DFT results

[r2SCAN] oxygen vacancy in TiN(001)/a-Ta2O5/TiN(001) stack (+5.2 O/nm²), 4.2 Å from the electrode's outer plane at interface 2, in the amorphous Ta2O5, at a site bonded to 2 Ta, 8.6×10¹³ per cm² (remark: one site in one model; only metastable here; only its sign was checked against measurements): Δφbn (positive if EWF rises) = 0.01 eV
[PBEsol] Mo vacancy in a stack of amorphous Al2O3 between Mo(110) electrodes, in the electrode's outer plane at interface 1, at a site bonded to 3 Al + 10 Mo, 8.9×10¹³ per cm² (remark: one site in one model; the defect moves or rebonds away from this site; includes a wider rearrangement of the stack; only its sign was checked against measurements): Δφbn (positive if EWF rises) = 0.44 eV
[r2SCAN] La on Zr's site in a stack of monoclinic ZrO2(010) between TiN(001) electrodes, 2.7 Å from the electrode's outer plane at interface 1, at a site bonded to 1 N + 6 O, 9.2×10¹³ per cm² (remark: one site in one model; only its sign was checked against measurements): Δφbn (positive if EWF rises) = 0.02 eV
[HSE06] TaN(001)/a-HfO2/TaN(001) stack with 4.8 excess O nm⁻² and an interstitial H, 1.8 Å from the electrode's outer plane at interface 1, 8.0×10¹³ per cm² (remark: one site in one model; only its sign was checked against measurements): Δφbn (positive if EWF rises) = 0.07 eV
[LAK] O_i in a supercell of amorphous HfO2 between TiN(001) electrode slabs, 1.9 Å from the electrode's outer plane at interface 2, 8.6×10¹³ per cm² (remark: one site in one model; the defect moves or rebonds away from this site; includes a wider rearrangement of the stack; only its sign was checked against measurements): Δφbn (positive if EWF rises) = 0.51 eV
[LAK] La on Si's site in a stack of amorphous SiO2 between TiN(001) electrodes with 1.7 more O per nm², 2.9 Å from the electrode's outer plane at interface 1, at a site bonded to 1 N + 3 O, 8.6×10¹³ per cm² (remark: one site in one model; the defect moves or rebonds away from this site; another form of the defect shifts it differently; only its sign was checked against measurements): Δφbn (positive if EWF rises) = -0.32 eV
[LAK] Cl on O's site in a stack of monoclinic HfO2(001) between TaC(001) electrodes, 2.3 Å from the electrode's outer plane at interface 1, at a site bonded to 2 Hf + 1 Ta, 7.5×10¹³ per cm² (remark: one site in one model; another form of the defect shifts it differently; includes a wider rearrangement of the stack; only its sign was checked against measurements): Δφbn (positive if EWF rises) = 0.39 eV
[r2SCAN] hydrogen interstitial in an amorphous HfO2 capacitor stack with Pt(111) electrodes, 3.0 Å inside the electrode from interface 1, 9.9×10¹³ per cm² (remark: one site in one model; only its sign was checked against measurements): Δφbn (positive if EWF rises) = 0.02 eV
[r2SCAN] Al_Hf substitutional defect in the W(110)/m-HfO2(010)/W(110) heterostructure, 3.0 Å from the electrode's outer plane at interface 1, at a site bonded to 5 O, 9.4×10¹³ per cm² (remark: one site in one model; only its sign was checked against measurements): Δφbn (positive if EWF rises) = 0.06 eV
[HSE06] interstitial O in a stack of amorphous Al2O3 between TaN(001) electrodes, 1.8 Å from the electrode's outer plane at interface 2, 8.0×10¹³ per cm² (remark: one site in one model; another form of the defect shifts it differently; only its sign was checked against measurements): Δφbn (positive if EWF rises) = 0.05 eV
[HSE06] interstitial H in a stack of amorphous HfO2 and amorphous SiO2 between TiN(001) electrodes with 1.7 more O per nm², 3.2 Å inside the electrode from interface 1 (with the amorphous HfO2), 8.6×10¹³ per cm² (remark: one site in one model; only its sign was checked against measurements): Δφbn (positive if EWF rises) = -0.02 eV
[r2SCAN] N substituting for O in a stack of orthorhombic Hf0.5Zr0.5O2 sandwiched between TiN(111) electrodes, 1.4 Å from the electrode's outer plane at interface 2, at a site bonded to 2 Hf + 3 Ti, 6.3×10¹³ per cm² (remark: one site in one model; the oxide holds a little charge at the Fermi level; only its sign was checked against measurements): Δφbn (positive if EWF rises) = 0.04 eV
[PBEsol] H_i in an m-HfO2(010) stack with Mo(110) electrodes on both sides, 1.2 Å from the electrode's outer plane at interface 1, 9.4×10¹³ per cm² (remark: one site in one model; only its sign was checked against measurements): Δφbn (positive if EWF rises) = 0.00 eV
[LAK] Cl_O in an amorphous-SiO2 stack between TaN(001) electrodes carrying 4.0×10¹⁴ additional O per cm², 2.5 Å from the electrode's outer plane at interface 1, at a site bonded to 1 Si + 1 Ta, 8.0×10¹³ per cm² (remark: one site in one model; only its sign was checked against measurements): Δφbn (positive if EWF rises) = -0.42 eV
[LAK] interstitial O in a stack of a-Al2O3 between W(110) electrodes, O-enriched by 6.2 per nm², 3.3 Å inside the electrode from interface 1, 8.8×10¹³ per cm² (remark: one site in one model; only its sign was checked against measurements): Δφbn (positive if EWF rises) = 0.00 eV
[PBEsol] an O vacancy in a stack of amorphous Al2O3 between Pt(111) electrodes, 2.3 Å from the electrode's outer plane at interface 1, at a site bonded to 2 Al + 1 Pt, 9.9×10¹³ per cm² (remark: one site in one model; only metastable here; only its sign was checked against measurements): Δφbn (positive if EWF rises) = -0.21 eV
[PBEsol] hydrogen interstitial in an amorphous Al2O3 capacitor stack with Ru(0001) electrodes, 3.1 Å inside the electrode from interface 1, 10.5×10¹³ per cm² (remark: one site in one model; only its sign was checked against measurements): Δφbn (positive if EWF rises) = 0.01 eV
[PBEsol] hydrogen interstitial in an amorphous HfO2 capacitor stack with Ru(0001) electrodes, 1.1 Å from the electrode's outer plane at interface 1, 10.5×10¹³ per cm² (remark: one site in one model; only its sign was checked against measurements): Δφbn (positive if EWF rises) = 0.01 eV
[LAK] Nb_Si substitution in the Mo(110)/amorphous SiO2/Mo(110) sandwich containing 1.8 extra O per nm², 2.6 Å from the electrode's outer plane at interface 1, at a site bonded to 4 O, 8.9×10¹³ per cm² (remark: one site in one model; includes a wider rearrangement of the stack; only its sign was checked against measurements): Δφbn (positive if EWF rises) = 0.22 eV
[LAK] La on Hf's site in a stack of amorphous HfO2 between Ti3AlC(001) electrodes, 2.7 Å from the electrode's outer plane at interface 1, at a site bonded to 1 Al + 5 O, 7.2×10¹³ per cm² (remark: one site in one model; only its sign was checked against measurements): Δφbn (positive if EWF rises) = 0.11 eV
[HSE06] interstitial H in a stack of orthorhombic Hf0.5Zr0.5O2 between W(001) electrodes, 1.5 Å from the electrode's outer plane at interface 2, 7.5×10¹³ per cm² (remark: one site in one model; only its sign was checked against measurements): Δφbn (positive if EWF rises) = -0.04 eV
[LAK] interstitial O in a stack of amorphous SiO2 between Pt(111) electrodes, 1.0 Å from the electrode's outer plane at interface 2, 9.9×10¹³ per cm² (remark: one site in one model; run without spin; only its sign was checked against measurements): Δφbn (positive if EWF rises) = 0.12 eV